First-principles data

When the (Al_{Ti} + V_{O}) complex in rutile titanium(IV) oxide in P42/mnm (charge 0, spin 1/2, about C1 symmetry, nucleus: Ti with 6 O at 1.91 to 2.01 Å, 3.54 Å from the atom with the most spin) is calculated with PBEsol on HSE06 geometries (remark: hardly checked against measurements for such a metal; the orbital term is left out, and may be large), the axial ⁴⁷Ti hyperfine coupling b (A∥ = a + 2b) is -0.55 MHz.
We ran r²SCAN on HSE06 geometries on Ti_{i} in monoclinic hafnium(IV) oxide in P21/c (charge +3, spin 1/2, about C1 symmetry, nucleus: Ti with 6 O at 1.89 to 2.67 Å and 2 Hf at 2.57 to 2.69 Å, part of the defect and with the most spin) (remark: transition-metal guests' couplings missed their lab check; the orbital term is left out, and may be large; in a test radical the isotropic part was over 25% off the all-electron value) and found that its axial ⁴⁷Ti hyperfine coupling b (A∥ = a + 2b) is 9.72 MHz.
We ran DD-PBE0 on HSE06 geometries on the (Ti_{Si} + V_{N}) complex in beta-trisilicon tetranitride (charge -2, spin 1/2, on the N site with 3 Si at a mean 1.74 Å, about Cs symmetry, nucleus: Ti with 3 N at 2.00 to 2.02 Å, part of the defect and with the most spin) (remark: transition-metal guests' couplings missed their lab check; the orbital term is left out, and may be large) and found that its axial ⁴⁷Ti hyperfine coupling b (A∥ = a + 2b) is -11.8 MHz.